Calculated properties

Crystal	Space group	Theory	Result	experiment
rhombohedral LiZr2RhIrCuSn2	R3m	Boltzmann equation in r2SCAN+rVV10	share of the lattice thermal conductivity that is tunnelling between modes at 300 K by the Boltzmann equation in r2SCAN 34.68 %; ratio of the best direction's lattice thermal conductivity to the worst's at 300 K by the Boltzmann equation in r2SCAN 1.25; lattice thermal conductivity in its worst direction at 300 K by the Boltzmann equation in r2SCAN 0.92 W/(m K); mean width of the phonons, as a share of their frequency, at 300 K by the Boltzmann equation in r2SCAN 5.02 %; mean lattice thermal conductivity at 300 K by the Boltzmann equation in r2SCAN 1.08 W/(m K)	-
monoclinic Ga2Se3	-	Boltzmann equation in r2SCAN	share of the lattice thermal conductivity that is tunnelling between modes at 300 K by the Boltzmann equation in r2SCAN 1.59 %; ratio of the best direction's lattice thermal conductivity to the worst's at 300 K by the Boltzmann equation in r2SCAN 1.45; lattice thermal conductivity in its worst direction at 300 K by the Boltzmann equation in r2SCAN 4.43 W/(m K); mean width of the phonons, as a share of their frequency, at 300 K by the Boltzmann equation in r2SCAN 0.98 %; mean lattice thermal conductivity in r2SCAN at 300 K 5.3 W/(m K)	Ga2Se3 (phase not stated): thermal conductivity = 0.005 W/(cm K) (298 K, lattice part)
tetragonal AlSbO4	I4_1md	Boltzmann equation in r2SCAN	share of the lattice thermal conductivity that is tunnelling between modes at 300 K by the Boltzmann equation in r2SCAN 1.75 %; ratio of the best direction's lattice thermal conductivity to the worst's at 300 K by the Boltzmann equation in r2SCAN 1.11; lattice thermal conductivity in its worst direction at 300 K by the Boltzmann equation in r2SCAN 28.42 W/(m K); mean width of the phonons, as a share of their frequency, at 300 K by the Boltzmann equation in r2SCAN 0.74 %; mean lattice thermal conductivity at 300 K by the Boltzmann equation in r2SCAN 29.50 W/(m K)	-
rhombohedral ordered SnTe0.5Se0.5	R3m	Boltzmann equation in r2SCAN+rVV10	share of the lattice thermal conductivity that is tunnelling between modes at 300 K by the Boltzmann equation in r2SCAN 21.44 %; ratio of the best direction's lattice thermal conductivity to the worst's at 300 K by the Boltzmann equation in r2SCAN 1.13; lattice thermal conductivity in its worst direction at 300 K by the Boltzmann equation in r2SCAN 1.19 W/(m K); mean width of the phonons, as a share of their frequency, at 300 K by the Boltzmann equation in r2SCAN 5.77 %; mean lattice thermal conductivity at 300 K by the Boltzmann equation in r2SCAN 1.29 W/(m K)	-